Simulation summary

* Rb4LiPu3O12 in I4/m: r2SCAN+U calculated bandgap 1.2 eV
* hexagonal Ag1 Cu1 La2 Si2 in P-6m2, hexagonal: DFT (r2SCAN) calculated bandgap 0.0 eV
* monoclinic Cl8 Ge3 Sr1 in Cm, monoclinic: hybrid DFT (HSE06) calculated bandgap 3.2 eV
* C17H10N2O4 in P-1: hybrid DFT (HSE06) calculated bandgap 3.9 eV
* hexagonal Cl2 H1 Y1 in P63/mmc, hexagonal: hybrid DFT (HSE06) calculated bandgap 5.4 eV
* rhombohedral Cr3 Ga1 Na4 O8 in R-3m, rhombohedral: r2SCAN+U calculated bandgap 3.4 eV
* cubic Cl6 Fr2 Na1 Tl1 in Fm-3m, cubic: hybrid DFT (HSE06) calculated bandgap 3.2 eV
* monoclinic Ce2 Li3 Sc1 Se6 in C2/m, monoclinic: DFT (r2SCAN) calculated bandgap 0.7 eV
* tetragonal Ca2 Cl5 Cs3 I2 in I4/mmm, tetragonal: hybrid DFT (HSE06) calculated bandgap 5.6 eV
* Li4NiRhO6 in C2: hybrid DFT (HSE06) calculated bandgap 1.3 eV
* Ag2SnF8 in C2/m: GW (G0W0 from r2SCAN) calculated bandgap 2.8 eV
* triclinic Cl2 Pd1 S1 in P-1, triclinic: hybrid DFT (HSE06) calculated bandgap 2.5 eV
* TlTiSbO4 in P21/m: hybrid DFT (HSE06) calculated bandgap 4.2 eV
* Cs3SrPu2Cl9 in P-3m1: hybrid DFT (HSE06) calculated bandgap 1.1 eV
* half-Heusler ScAuSn in F-43m, cubic: DFT (r2SCAN) calculated bandgap 0.2 eV
* triclinic C26H18Br2Cl2CuN4O6S2 in P-1, triclinic: hybrid DFT (HSE06) calculated bandgap 2.9 eV
* tetragonal Bi4 Br2 O9 Po2 in P4mm, tetragonal: hybrid DFT (HSE06) calculated bandgap 2.8 eV
* tetragonal Fe2 Ni1 Ta1 in P4/mmm, tetragonal: DFT (r2SCAN) calculated bandgap 0.0 eV
* tetragonal Bi1 La1 Sb2 in P4/mmm, tetragonal: hybrid DFT (HSE06) calculated bandgap 0.0 eV
* AuCu3-type YTl3 in Pm-3m: DFT (r2SCAN) calculated bandgap 0.0 eV; vs observed: band gap 0 eV (L1_2, a metal, no gap)
* orthorhombic Ca1 Sb9 Sr11 in Iba2, orthorhombic: hybrid DFT (HSE06) calculated bandgap 0.0 eV
* monoclinic Pm2 Rb3 Sc1 Te6 in C2/m, monoclinic: hybrid DFT (HSE06) (remark: 4f levels left out) calculated bandgap 1.8 eV
* rhombohedral Br8 Ge3 Sn1 in R-3m, rhombohedral: hybrid DFT (HSE06) calculated bandgap 2.6 eV
* tetragonal Bi1 Cs2 P1 Yb2 in P4mm, tetragonal: r2SCAN+rVV10 calculated bandgap 0.1 eV